HfO2 [Pca21], Ti on Hf's site next to Y on Hf's site, charge 0, spin 1/2, about C1 symmetry, nucleus: Hf with 7 O at 2.03 to 2.25 Å, 2.25 Å from the atom with the most spin | DD-PBE0 on HSE06 geometries (remark: hardly checked against measurements for such a metal; a lower, rearranged state exists; the electron may be partly the host's own; the isotropic part lacks core polarization) | A_iso(¹⁷⁷Hf) -9.60 MHz | dipolar ¹⁷⁷Hf hyperfine coupling constant T (A∥ = a_iso + 2T) 0.26 MHz